Simulation summary

Crystal  Case  Functional  Remark  Result
α-cristobalite SiO₂(101) surface with a single-silanol density of 4.9 nm⁻²  reaction Ru(chd)(CO)3 → Ru(chd)(CO)2* + CO (neutral ligand's displacement; chd = 1,3-cyclohexadiene), surface supercell of 1.63 nm²  rev-vdW-DF2//r2SCAN+rVV10  not checked against measurements  E_a (relative to the adsorbed state) 1.52 eV; saddle-point energy relative to the separated reactants 0.97 eV; reverse activation energy from the adsorbed products 0.13 eV; overall reaction barrier, maximum energy rise from any state to a subsequent state, including product desorption 1.55 eV
otherwise H-covered Si(001)-2×1, calculated in a cell of four dimers  reaction Cl* + H* → HCl(g) (recombinative desorption) at the two atoms of one dimer (Si-Cl and Si-H), surface supercell of 1.18 nm²  RPBE//r2SCAN+rVV10  r2SCAN+rVV10 missed its lab check on barriers; no saddle was found  E_act 2.50 eV